DFT results

We ran HSEsol on sodium lithium barium telluride (Na₂Li₂BaTe₃) (P4mm) and found that its E_form is -1.27 eV atom⁻¹. We ran r2SCAN meta-GGA on MnCuGa intermetallic (Cmcm) and found that its E_form is -0.16 eV atom⁻¹. When V₃Fe₄Sn intermetallic (I4/mmm) is calculated with r2SCAN meta-GGA, the E_form is 0.01 eV atom⁻¹. When Ga2HfTe4 (P-3m1) is calculated with r2SCAN meta-GGA, the E_form is -0.67 eV atom⁻¹. We ran r²SCAN+rVV10 on KNiCoSe2 (C222) and found that its E_form is -0.62 eV atom⁻¹. When magnesium vanadium oxide (MgV₄O₅) (C2/m) is calculated with r2SCAN meta-GGA, the E_form is -2.36 eV atom⁻¹. When CuAl4P3S2 (I-4m2) is calculated with r²SCAN+rVV10, the E_form is -0.81 eV atom⁻¹. We ran r2SCAN meta-GGA on Hf8Fe11Co4Zn (C2/m) and found that its E_form is -0.25 eV atom⁻¹.